When PdBe3 [P63/mmc] is calculated with r²SCAN, the formation energy from the elements is -0.31 eV per atom.
When Pd5Br2Cl8 [C2/m] is calculated with r²SCAN+rVV10, the formation energy from the elements is -0.64 eV per atom.
When FeCrF6 [R-3] is calculated with PBE0, the formation energy from the elements is -2.87 eV per atom.
When ErRhTe [F-43m] is calculated with PBE, the formation energy from the elements is -1.10 eV per atom.
When rocksalt-derived Mg2NbN3 [C2/m] is calculated with HSE06, the formation energy from the elements is -1.09 eV per atom.
We ran PBE on LuIr2Ge2 [P4/nmm] and found that its formation energy from the elements is -0.67 eV per atom.
When Li2Co2(PO4)(P2O7) [P1] is calculated with r²SCAN, the formation energy from the elements is -2.13 eV per atom.
When CuCdFe4O8 [Cm] is calculated with r²SCAN, the formation energy from the elements is -1.42 eV per atom.
When LiF [P63/mmc] is calculated with HSE06, the formation energy from the elements is -2.96 eV per atom. Measurements on LiF (cubic, Fm-3m) find a formation enthalpy of -612.1 kJ/mol (298 K).
When Fe2O3 [Pnma] is calculated with r²SCAN+U+rVV10, the formation energy from the elements is -1.66 eV per atom. In experiments on Fe2O3 (α, R-3c), the formation enthalpy is -196.5 kcal/mol, or -1.7042 eV/atom (298 K).
When K2Hg(NO3)4 [I-42m] is calculated with r²SCANh, the formation energy from the elements is -0.60 eV per atom.
We ran r²SCAN+rVV10 on BaAlGe [P-6m2] and found that its formation energy from the elements is -0.59 eV per atom.
We ran r²SCAN on CrH2 [Pnnm] and found that its formation energy from the elements is 0.04 eV per atom.
We ran r²SCAN+U on RbFe3O6 [P63/m] and found that its formation energy from the elements is -1.48 eV per atom.
When TaNiB2 [Pnma] is calculated with r²SCAN, the formation energy from the elements is -0.66 eV per atom.
When PbIBr [Pnma] is calculated with r²SCAN, the formation energy from the elements is -0.89 eV per atom.